Simulation summary

gas-phase dissociative ionization e⁻ + Hf(NMe2)4 → Hf(NMe2)3 + NMe2⁺ (rearranged) + 2 e⁻ | PBE0-D3(BJ)//ωB97X-D3(BJ) (remark: not checked against measurements) | thermodynamic threshold (T = 0 K) 9.84 eV
the gas-phase dissociative electron attachment e⁻ + LaEt3 → LaEt2 + C2H5⁻ | CCSD(T)//ωB97X-D3(BJ) (remark: not checked against measurements) | thermodynamic threshold (T = 0 K) 2.91 eV
the gas-phase dissociative electron attachment e⁻ + V(NtBu)Br3 → V(NtBu)Br2⁻ + Br | PBE0-D3(BJ)//ωB97X-D3(BJ) (remark: not checked against measurements; the double hybrid and the other functionals disagree) | thermodynamic threshold (T = 0 K) 0.43 eV
gas-phase dissociative ionization e⁻ + SbCl2(NMe2) → SbCl2 + NMe2⁺ (rearranged) + 2 e⁻ | B2GP-PLYP-D3(BJ)//ωB97X-D3(BJ) (remark: not checked against measurements) | thermodynamic threshold (T = 0 K) 8.17 eV